First-principles data

r²SCAN run on Zr6Ga2C [P2_1/c, no. 14] finished: mass density = 6.50 g/cm^3, energy above the convex hull of competing phases = 98 meV per atom, E_coh = 5.78 eV/atom, Fermi-level density of states = 0.79 per eV per atom
r2SCAN+rVV10 run on SiAs2Se4 [P42/m] finished: volume = 29 Å³/atom